DFT results

According to TASK on r2SCAN+rVV10 geometries, (111)-oriented polar orthorhombic Hf₀.₅Zr₀.₅O₂ (space group Pca2_1) between short-circuited (0001)-oriented ruthenium electrodes (6 cation planes thick, ordered alloy, hcp Ru strained to fit the film, abrupt single-domain model, polarization counted from cubic fluorite, with Nb in place of all the outermost cations and 1/2 O added for each outermost cation at its top interface) (remark: not checked against measurements) has a difference in electron barrier height averaged over both contacts (upward minus downward polarisation) of 0.23 eV.